Computed values

[r2SCAN] alpha-aluminum oxide in #167, Au interstitial defect (Au_{i}), charge +1, atom: Al with 6 O at 1.80 to 1.94 Å and 2 Al at 2.31 to 2.32 Å, part of the defect: ground-state Bader charge of Al = 2.48 e, defect-induced change in the Bader charge on aluminum = -0.03 e